Computed values

[r2SCAN+rVV10 on rescaled rev-vdW-DF2 geometries] one aluminum atom incorporated in MnP-type RhSi at the silicon lattice site 2.6 Å below the (011) surface terminated by silicon, lattice constants ordered b < a < c (remark: the same calculation in rev-vdW-DF2 missed its lab check on pure metals): Al_Si defect formation energy with chemical potentials from solid Al and solid Si = 0.16 eV, segregation energy relative to the equivalent site 4.2 Å below the surface (negative if this site is favored) = -0.12 eV
[r2SCAN+rVV10] Hf(NEtMe)4 adsorbed on fluorinated α-Al2O3(0001), with 15.3 bridging F per nm², molecular adsorption, coverage 0.73 nm⁻²: shortest non-bonded adsorbate H to surface F distance = 2.49 Å, largest change in hafnium-nitrogen bond length on adsorption = -0.012 Å, largest adsorption-induced change in C-C bond length = -0.010 Å
[scalar-relativistic MP2] an isolated pair of neutral Co and Pt atoms, lowest electronic state found, classical scattering by the repulsive part of the potential, by centre-of-mass energy (remark: not checked against measurements; less sure, as one determinant describes the pair poorly): MTCS at 100 eV = 4.14 Å²
[r2SCAN] amorphous In-Ga-Zn oxide (In:Ga:Zn = 1:3:2), Ga atom (bonded to 4 O at 1.81 to 1.87 Å), defect-free, quenched sample 3 (remark: such values missed their lab check; a learned potential made the glass): ⁷¹Ga quadrupole coupling C_Q (eQV_zz/h) = -19.4 MHz, EFG asymmetry parameter η = 0.45
[optB88-vdW//rev-vdW-DF2] Al(CH3CH(CH2)CH3)Br2* → AlBr2* + CH3CH(CH2)CH3* on the Al-terminated Al3Ta(110) surface (remark: this method puts whole depositions too far uphill): reaction energy relative to isolated adsorbed species, without coadsorbate interactions = 0.56 eV
[CCSD(T)//ωB97X-D3(BJ)] H⁻ formation from gaseous BHFCl by electron-induced ion-pair dissociation, leaving BFCl⁺ (remark: not checked against measurements): 0 K thermochemical limit for the reaction = 11.67 eV
[r2SCAN+rVV10] monoclinic (P21/c) HfO2, clamped to the polar phase's (111) plane at -3% biaxial strain, in its own lowest orientation (remark: the monoclinic phase is strongly distorted): effective coordination of Hf atoms = 6.4, mean Hf bond length = 2.104 Å, effective coordination of O atoms = 3.3, mean O bond length = 2.109 Å
[HSE06] Si_C defect near the polar-face SiO2/4H-SiC interface, 5.8 Å into the 4H-SiC from interface 2, the C face, (000-1), of 4H-SiC against SiO2, at a site bonded to 4 Si, Fermi level at the VBM of 4H-SiC, against Si and graphite (remark: one site in one model; not checked against measurements): defect formation energy in charge state +2 = 4.11 eV, defect formation energy in charge state +1 = 3.87 eV, defect formation energy in charge state 0 = 4.20 eV
[r2SCAN] S-for-Al substitution at the (101)[010] symmetric tilt grain boundary in the θ phase CuAl2, X_Al substitutional at the GB, distance to GB plane 0.3 Å, one X atom per 0.92 nm² (remark: not checked against measurements; a lower structure of the clean boundary exists; the solute relaxes over 1 Å off that site): segregation energy E_seg (zero: solute substituting in bulk CuAl2, negative: bound) = -0.04 eV
[r2SCAN+rVV10] 180° ferroelectric domain wall parallel to (010) in the polar orthorhombic (Pca2_1) phase of Hf0.929La0.036Ta0.036O2, tetragonal mode changing sign across the wall, no offset between polar layers, locally Pbca, one random occupation of a 168-site cell (remark: not checked against measurements; its three steps pass no Ta): mean barrier for the wall to move one step, held flat (with oxygen crossing the cation plane) = 286 mJ/m²
[ωB97M-V/C-PCM//B3LYP-D4] aqueous cleavage of the Si-N bond of SiF3-N(SiH3)2 (a cluster model of silicon nitride) by NH2OH (by its O), with 3 extra explicit water molecules and 1 M etchant, via an associative route (remark: this method missed its lab check): reactant-complex free energy at 25 °C, referenced to the free reactants = 32.4 kJ/mol, activation free energy ΔG‡ from the isolated reactants to TS1 at 25 °C (H transfer with formation of the Si-O bond) = 42.0 kJ/mol, ΔG of the first intermediate (adduct) vs. separated reactants at 25 °C = -18.1 kJ/mol, free energy of the second transition state (2 hydrogen transfers) with respect to the isolated reactants at 25 °C = 39.7 kJ/mol, relative free energy at 25 °C of the adduct formed as the second intermediate, with the sum of the isolated reactants set to zero = 17.6 kJ/mol, ΔG‡ for Si-O bond formation via TS3 measured from the separated reactants at 25 °C = 34.9 kJ/mol
[r2SCAN+rVV10] SiO2(101) (α-cristobalite, single SiOH: 4.9 nm⁻²), surface O atom (bonded to Si, and to Hf of the adsorbate; 0.2 Å above the adsorbate-free surface's top heavy atom) beside the adsorbed product of the step O-H* + Hf(MeCp)2Me(OMe) → O-Hf(MeCp)2(OMe)* + CH4, θ = 0.61 nm⁻² (remark: the product may have lower forms): bond length d(O-Si) = 1.60 Å, substrate–adsorbate bond distance d(O–Hf) = 1.99 Å
[ωB97M-V//ωB97X-D3(BJ)] gaseous CoBr3⁻, anion of: cobalt tribromide: 2S+1 (ground state) = 4
[r2SCAN] a-InGaZnO4 (low density, 5.53 g/cc), O atom (bonded to 2 In and 2 Ga; 2.98 Å from the defect) at interstitial H (charge +1; as a hydroxyl; nearest metals Ga at 2.4 Å, Ga at 2.5 Å, In at 2.7 Å, Ga at 2.8 Å and In at 3.5 Å) (remark: not checked against measurements; a learned potential made the glass; without the cell's charged background, about 0.2 eV higher per unit of positive charge; with the core hole its sign may differ): initial-state contribution to the O 1s binding energy shift from the average over O atoms in the defect-free film = 0.35 eV, initial-state chemical shift of the O 1s XPS binding energy from the same atom's defect-free value = 0.11 eV
[transition-state theory on HSE06-D3(BJ)//r2SCAN+rVV10 with a ωB97M-V cluster correction] Cl-covered Si(110), reaction SiH2(g) + Cl* → SiH2Cl* (insertion in a surface bond) at a surface Si atom, 1.25 nm² cell (remark: not checked against measurements; a structure isn't fully relaxed; includes the strain of a crowded layer): base-10 logarithm of the per-site rate (s⁻¹, per free site) of barrier crossing from the gas at 1 Torr and 400 °C = 0.6, base-10 logarithm of the per-site rate (s⁻¹, per free site) of barrier crossing from the gas at 1 Torr and 600 °C = 0.9, base-10 logarithm of the per-site rate (s⁻¹, per free site) of barrier crossing from the gas at 1 Torr and 800 °C = 1.2, base-10 logarithm of the per-site rate (s⁻¹, per free site) of barrier crossing from the gas at 1 Torr and 1000 °C = 1.4
[RPBE//rev-vdW-DF2] reaction Nb(N(CH3)2)5* + H* → Nb(N(CH3)2)4* + HN(CH3)2* on Si-terminated NbSi2(10-12) (remark: this method puts whole depositions too far uphill): reaction energy relative to isolated adsorbed species, without coadsorbate interactions = -1.13 eV
[LAK with a full core hole on r2SCAN geometries] amorphous In-Ga-Zn oxide (In:Ga:Zn = 4:1:1), mean spectrum of 8 random O atoms, defect-free, quenched sample 3, 1 eV broadening, energy scale calibrated to ZnO's measured peak (remark: such values missed their lab check; a learned potential made the glass): photon energy at which the O K-edge absorption cross section first reaches 0.25 Mb = 531.65 eV, centroid energy of the O K-edge absorption spectrum between 528 and 548 eV = 538.26 eV, O K-edge XANES peak energy (peak 1 of 2) = 533.7 eV, O K-edge XAS peak position (peak 2 of 2) = 537.2 eV
[HSE06 on r2SCAN geometries] amorphous InZnO_x (In/Zn = 1/3), O atom (bonded to 3 In and 1 Zn; 3.10 Å from the defect) at an O vacancy holding two H (charge +2; as one H on metal and a hydroxyl; the missing O was bonded to 1 In and 3 Zn; nearest metals Zn at 1.9 Å, Zn at 1.9 Å, In at 2.4 Å, Zn at 2.5 Å and Zn at 3.0 Å) (remark: such values missed their lab check; a learned potential made the glass): nuclear quadrupole coupling constant C_Q of ¹⁷O = -2.54 MHz
[ωB97M-V//PBE0-D3(BJ)] gas-phase reaction SiF2 → SiF + F: ΔrH(298 K) = 647.5 kJ/mol
[BEEF-vdW on rescaled rev-vdW-DF2 geometries] Zn in place of one Cu atom in the top plane of the Cu(111) surface (remark: the same calculation in rev-vdW-DF2 missed its lab check on pure metals): Zn_Cu defect formation energy with chemical potentials from solid Zn and solid Cu = -0.42 eV, segregation energy relative to the equivalent site 4.1 Å below the surface (negative if this site is favored) = -0.21 eV
[PBE0-D3(BJ)//ωB97X-D3(BJ)] H atom loss from gaseous SbHBr to form SbBr (remark: not checked against measurements): bond dissociation energy at 0 K = 2.44 eV
[rev-vdW-DF2] Ni5P4 (space group P63mc, No. 186): maximum phonon frequency without LO-TO splitting = 471 cm-1, E_ZPE = 0.046 eV/atom, molar vibrational entropy at 298 K (per mole of formula units) = 220.5 J/(mol K)
[r2SCAN] Ge (Fd-3m) with Al on 0.463% of the Ge sites (2.0×10²⁰ cm⁻³), periodic array of neutral dopants, at the undoped r2SCAN lattice, no spin-orbit coupling, conduction band edge taken at L (remark: the same calculation in HSE06 missed its lab check; the band edge that is followed isn't the host's outermost in this method): calculated ΔEg on doping (host-like band edges) = -0.004 eV
[RPBE//rev-vdW-DF2] CH3CHCH2(ads) → CH3CHCH(ads) + H(ads) on Si-terminated C54-phase TiSi2(111) (remark: the reactant is unbound in this method, so this means little): intrinsic activation energy of the surface step, from the adsorbed reactant = 0.86 eV